Computed values

reaction IrOI(g) + e⁻ → IrI⁻(g) + O(g)
functional: CCSD(T)//ωB97X-D3(BJ)
remark: not checked against measurements; some of this molecule's thresholds have a large triples correction; a ground state's spin is unsure
thermochemical threshold energy at 0 K: 3.03 eV

gas-phase dissociative ionization e⁻ + InMe(CF3) → In(CF3)⁺ + CH3 + 2 e⁻
functional: ωB97M-V//ωB97X-D3(BJ)
remark: not checked against measurements
thermochemical threshold energy at 0 K: 9.08 eV

the gas-phase ion-pair formation e⁻ + SiEtF2 → SiEtF⁺ + F⁻ + e⁻
functional: CCSD(T)//ωB97X-D3(BJ)
remark: not checked against measurements
thermochemical threshold energy at 0 K: 10.45 eV

gas-phase dissociative ionization e⁻ + Ga(MeCp)Me → Ga(MeCp)⁺ + CH3 + 2 e⁻
functional: B2GP-PLYP-D3(BJ)//ωB97X-D3(BJ)
remark: not checked against measurements
thermochemical threshold energy at 0 K: 8.12 eV

gas-phase ion-pair formation e⁻ + AlMe2(nPr) → AlMe2⁺ + nPr⁻ + e⁻
functional: r2SCAN-D4//ωB97X-D3(BJ)
remark: not checked against measurements
thermochemical threshold energy at 0 K: 9.49 eV

gas-phase dissociative electron attachment e⁻ + Ru(OMe) → Ru⁻ + OCH3
functional: ωB97M-V//ωB97X-D3(BJ)
remark: not checked against measurements; an atom's spin-orbit lowering may be too small
thermochemical threshold energy at 0 K: 1.94 eV

dissociative electron attachment to gas-phase TaO(OH) producing TaO⁻ and OH
functional: r2SCAN-D4//ωB97X-D3(BJ)
remark: not checked against measurements
thermochemical threshold energy at 0 K: 4.27 eV

reaction GeO2(g) + e⁻ → GeO⁻(g) + O(g)
functional: PBE0-D3(BJ)//ωB97X-D3(BJ)
remark: not checked against measurements
thermochemical threshold energy at 0 K: 2.57 eV

the gas-phase dissociative electron attachment e⁻ + SiF2(OMe) → SiF2 + OCH3⁻
functional: r2SCAN-D4//ωB97X-D3(BJ)
remark: not checked against measurements
thermochemical threshold energy at 0 K: 1.59 eV

gas-phase dipolar dissociation e⁻ + Co(SiCl3) → Co⁺ + SiCl3⁻ + e⁻
functional: PBE0-D3(BJ)//ωB97X-D3(BJ)
remark: not checked against measurements
thermochemical threshold energy at 0 K: 7.42 eV

electron-impact ion-pair formation from gas-phase TiCl(NH2) giving Ti(NH2)⁺ and Cl⁻
functional: r2SCAN-D4//ωB97X-D3(BJ)
remark: not checked against measurements
thermochemical threshold energy at 0 K: 7.92 eV

the gas-phase dissociative ionization e⁻ + Ir(SiH3)(CO)2 → Ir(SiH3)(CO)⁺ (rearranged) + CO + 2 e⁻
functional: r2SCAN-D4//ωB97X-D3(BJ)
remark: not checked against measurements
thermochemical threshold energy at 0 K: 10.02 eV